According to AM05, KLi2Sb (Fm-3m) has an elastic stiffness c44 of 11.27 GPa, a Poisson's ratio νH in the Hill approximation of 0.248, an isotropic aggregate VP of 3.788 km s⁻¹, a polycrystalline shear wave velocity of 2.192 km s⁻¹ and a Debye temperature (elastic) of 254.8 K.

According to PET-MAD-S 1.6 (machine-learned potential), rhombohedral KAg2YCl6 (R-3, rhombohedral) has an elastic stiffness c44 of 5.76 GPa, a Poisson's ratio νH in the Hill approximation of 0.328, an isotropic aggregate VP of 2.884 km s⁻¹, a polycrystalline shear wave velocity of 1.460 km s⁻¹ and a Debye temperature (elastic) of 156.6 K.

According to GGA-PBEsol, Ti2HfZn3 (P4/mmm) has an elastic stiffness c44 of 98.70 GPa and a Poisson's ratio νH in the Hill approximation of 0.321.

At the PET-OMAD-S (machine-learned potential) level, KBC (P63/mmc) shows an elastic stiffness c44 of 63.83 GPa, a Poisson's ratio νH in the Hill approximation of 0.137, an isotropic aggregate VP of 9.171 km s⁻¹, a polycrystalline shear wave velocity of 5.946 km s⁻¹ and a Debye temperature (elastic) of 865.2 K.

According to PET-MAD-S 1.6 (machine-learned potential), HfZr4Ag (P4/mmm) has an elastic stiffness c44 of 58.31 GPa, a Poisson's ratio νH in the Hill approximation of 0.328, an isotropic aggregate VP of 3.927 km s⁻¹, a polycrystalline shear wave velocity of 1.988 km s⁻¹ and a Debye temperature (elastic) of 236.1 K.

According to PET-MAD-S 1.6+D3(BJ) (machine-learned potential), trigonal InGeS3 (P-31m, trigonal) has an elastic stiffness c44 of 25.68 GPa, a Poisson's ratio νH in the Hill approximation of 0.280, an isotropic aggregate VP of 4.832 km s⁻¹, a polycrystalline shear wave velocity of 2.673 km s⁻¹ and a Debye temperature (elastic) of 312.6 K.

According to GGA-PBEsol, rhombohedral In4GaP2As3 (R3m, rhombohedral) has an elastic stiffness c44 of 27.24 GPa, a Poisson's ratio νH in the Hill approximation of 0.286, a HV (empirical estimate) of 4.643 GPa, an isotropic aggregate VP of 4.435 km s⁻¹, a polycrystalline shear wave velocity of 2.428 km s⁻¹ and a Debye temperature (elastic) of 272.2 K.

At the GGA-PBEsol level, tetragonal BSi2As (I-42d, tetragonal) shows an elastic stiffness c44 of 102.7 GPa, a Poisson's ratio νH in the Hill approximation of 0.199, a HV (empirical estimate) of 12.69 GPa, an isotropic aggregate VP of 7.832 km s⁻¹, a polycrystalline shear wave velocity of 4.801 km s⁻¹ and a Debye temperature (elastic) of 624.1 K.

At the PET-OMat-S (machine-learned potential) level, rhombohedral Y4PdZn2Al (R-3m, rhombohedral) shows an elastic stiffness c44 of 26.71 GPa, a Poisson's ratio νH in the Hill approximation of 0.312, an isotropic aggregate VP of 4.311 km s⁻¹, a polycrystalline shear wave velocity of 2.255 km s⁻¹ and a Debye temperature (elastic) of 265.1 K.

At the SevenNet-l3i5 (machine-learned potential) level, rhombohedral BaInCu2 (R3m, rhombohedral) shows an elastic stiffness c44 of 8.40 GPa, a Poisson's ratio νH in the Hill approximation of 0.352, an isotropic aggregate VP of 3.221 km s⁻¹, a polycrystalline shear wave velocity of 1.538 km s⁻¹ and a Debye temperature (elastic) of 174.0 K.

At the r²SCAN level, alpha-alane (aluminum hydride) shows an elastic stiffness c44 of 60.63 GPa, a Poisson's ratio νH in the Hill approximation of 0.048, an isotropic aggregate VP of 8.329 km s⁻¹, a polycrystalline shear wave velocity of 5.739 km s⁻¹ and a Debye temperature (elastic) of 919.6 K.

At the PET-MAD-S 1.6 (machine-learned potential) level, trigonal Ta2TiMoP4 (P3m1, trigonal) shows an elastic stiffness c44 of 159.0 GPa, a Poisson's ratio νH in the Hill approximation of 0.208, an isotropic aggregate VP of 6.058 km s⁻¹, a polycrystalline shear wave velocity of 3.679 km s⁻¹ and a Debye temperature (elastic) of 488.6 K.

At the PET-OMat-S (machine-learned potential) level, tetragonal AgAuSn4 (P4/mmm, tetragonal) shows an elastic stiffness c44 of 3.22 GPa, a Poisson's ratio νH in the Hill approximation of 0.458, an isotropic aggregate VP of 2.634 km s⁻¹, a polycrystalline shear wave velocity of 0.733 km s⁻¹ and a Debye temperature (elastic) of 83.86 K.

At the PET-OMat-S (machine-learned potential) level, W4VC5 (P-6m2) shows an elastic stiffness c44 of 205.4 GPa, a Poisson's ratio νH in the Hill approximation of 0.230, an isotropic aggregate VP of 7.030 km s⁻¹, a polycrystalline shear wave velocity of 4.163 km s⁻¹ and a Debye temperature (elastic) of 630.3 K.

At the MACE-MPA-0 (machine-learned potential) level, hexagonal Au5Se (P-62m, hexagonal) shows an elastic stiffness c44 of 10.17 GPa, a Poisson's ratio νH in the Hill approximation of 0.462, an isotropic aggregate VP of 2.865 km s⁻¹, a polycrystalline shear wave velocity of 0.762 km s⁻¹ and a Debye temperature (elastic) of 97.49 K.

At the PET-OMAD-S (machine-learned potential) level, tetragonal Ca2AuMg (P4/mmm, tetragonal) shows an elastic stiffness c44 of 29.55 GPa, a Poisson's ratio νH in the Hill approximation of 0.284, an isotropic aggregate VP of 3.577 km s⁻¹, a polycrystalline shear wave velocity of 1.966 km s⁻¹ and a Debye temperature (elastic) of 222.1 K.

At the CHGNet 0.3.0 (machine-learned potential) level, tetragonal MoTaO4 (P-421m, tetragonal) (remark: doubtful: it relaxed to a cell whose proportions differ from the given one's by over 8%) shows an elastic stiffness c44 of 43.68 GPa, a Poisson's ratio νH in the Hill approximation of 0.369, an isotropic aggregate VP of 5.659 km s⁻¹, a polycrystalline shear wave velocity of 2.579 km s⁻¹ and a Debye temperature (elastic) of 373.4 K.

At the GGA-PBEsol level, half-Heusler HfRhAs shows an elastic stiffness c44 of 73.34 GPa, a Poisson's ratio νH in the Hill approximation of 0.339, an isotropic aggregate VP of 4.766 km s⁻¹, a polycrystalline shear wave velocity of 2.354 km s⁻¹ and a Debye temperature (elastic) of 299.6 K.

According to SevenNet-l3i5 (machine-learned potential), tetragonal LaRh2Si2N (I4/mmm, tetragonal) has an elastic stiffness c44 of 31.58 GPa, a Poisson's ratio νH in the Hill approximation of 0.398, an isotropic aggregate VP of 5.572 km s⁻¹, a polycrystalline shear wave velocity of 2.298 km s⁻¹ and a Debye temperature (elastic) of 305.7 K.

At the SevenNet-l3i5 (machine-learned potential) level, tetragonal CaSnTe2 (P4/mmm, tetragonal) shows an elastic stiffness c44 of 10.27 GPa, a Poisson's ratio νH in the Hill approximation of 0.271, an isotropic aggregate VP of 3.300 km s⁻¹, a polycrystalline shear wave velocity of 1.849 km s⁻¹ and a Debye temperature (elastic) of 191.1 K.

According to N12, Ga2Al5As4Sb3 (R3m) has an elastic stiffness c44 of 32.90 GPa, a Poisson's ratio νH in the Hill approximation of 0.256, a HV (empirical estimate) of 5.491 GPa, an isotropic aggregate VP of 4.985 km s⁻¹, a polycrystalline shear wave velocity of 2.854 km s⁻¹ and a Debye temperature (elastic) of 323.0 K.

At the MACE-MPA-0 (machine-learned potential) level, tetragonal TaZrCrRu (P4mm, tetragonal) shows an elastic stiffness c44 of 62.85 GPa, a Poisson's ratio νH in the Hill approximation of 0.310, an isotropic aggregate VP of 5.228 km s⁻¹, a polycrystalline shear wave velocity of 2.744 km s⁻¹ and a Debye temperature (elastic) of 360.7 K.

According to PET-OMat-S (machine-learned potential), tetragonal MgCu2SnSe4 (P-42m, tetragonal) has an elastic stiffness c44 of 27.58 GPa, a Poisson's ratio νH in the Hill approximation of 0.329, an isotropic aggregate VP of 4.020 km s⁻¹, a polycrystalline shear wave velocity of 2.031 km s⁻¹ and a Debye temperature (elastic) of 232.9 K.

According to PET-OMAD-S (machine-learned potential), tetragonal BeSiSb2 (I-42d, tetragonal) has an elastic stiffness c44 of 47.00 GPa, a Poisson's ratio νH in the Hill approximation of 0.243, an isotropic aggregate VP of 4.719 km s⁻¹, a polycrystalline shear wave velocity of 2.751 km s⁻¹ and a Debye temperature (elastic) of 314.4 K.

According to N12, tetragonal BeHg3Te4 (P-4m2, tetragonal) has an elastic stiffness c44 of 23.52 GPa, a Poisson's ratio νH in the Hill approximation of 0.318, an isotropic aggregate VP of 2.960 km s⁻¹, a polycrystalline shear wave velocity of 1.531 km s⁻¹ and a Debye temperature (elastic) of 161.2 K.

At the PET-OMat-S (machine-learned potential) level, rhombohedral Sc3GaAlN5 (R3m, rhombohedral) shows an elastic stiffness c44 of 39.42 GPa, a Poisson's ratio νH in the Hill approximation of 0.322, an isotropic aggregate VP of 7.707 km s⁻¹, a polycrystalline shear wave velocity of 3.951 km s⁻¹ and a Debye temperature (elastic) of 556.5 K.

According to PET-OMat-S (machine-learned potential), tetragonal CsNa2Au3 (P4/mmm, tetragonal) has an elastic stiffness c44 of 9.04 GPa, a Poisson's ratio νH in the Hill approximation of 0.272, an isotropic aggregate VP of 2.060 km s⁻¹, a polycrystalline shear wave velocity of 1.153 km s⁻¹ and a Debye temperature (elastic) of 126.2 K.

At the BEEF-vdW level, trigonal SrWF6 (P312, trigonal) shows an elastic stiffness c44 of 25.18 GPa, a Poisson's ratio νH in the Hill approximation of 0.334, an isotropic aggregate VP of 3.092 km s⁻¹, a polycrystalline shear wave velocity of 1.546 km s⁻¹ and a Debye temperature (elastic) of 197.6 K.

At the GGA-PBEsol level, cubic Au3NbSe4 (P-43m, cubic) shows an elastic stiffness c44 of 14.41 GPa, a Poisson's ratio νH in the Hill approximation of 0.280, an isotropic aggregate VP of 2.815 km s⁻¹, a polycrystalline shear wave velocity of 1.556 km s⁻¹ and a Debye temperature (elastic) of 172.3 K.

According to MACE-MPA-0 (machine-learned potential), tetragonal NbTiGe (I4/mmm, tetragonal) has an elastic stiffness c44 of 74.73 GPa, a Poisson's ratio νH in the Hill approximation of 0.318, an isotropic aggregate VP of 6.018 km s⁻¹, a polycrystalline shear wave velocity of 3.107 km s⁻¹ and a Debye temperature (elastic) of 407.6 K.

According to LDA, rhombohedral BiGaO3 (R-3, rhombohedral) has an elastic stiffness c44 of 32.35 GPa, a Poisson's ratio νH in the Hill approximation of 0.243, an isotropic aggregate VP of 3.543 km s⁻¹, a polycrystalline shear wave velocity of 2.066 km s⁻¹ and a Debye temperature (elastic) of 282.6 K.

At the PET-MAD-S 1.6 (machine-learned potential) level, tetragonal BaAlGa2Si (I4mm, tetragonal) shows an elastic stiffness c44 of 44.85 GPa, a maximum zone-centre phonon frequency ω_max of the modelled cell of 338.2 1/cm, a mixing enthalpy with respect to I4mm BaGa3Si and I4mm BaAl3Si of 6.305 meV atom⁻¹, a Poisson's ratio νH in the Hill approximation of 0.269, an isotropic aggregate VP of 4.374 km s⁻¹ and a polycrystalline shear wave velocity of 2.459 km s⁻¹.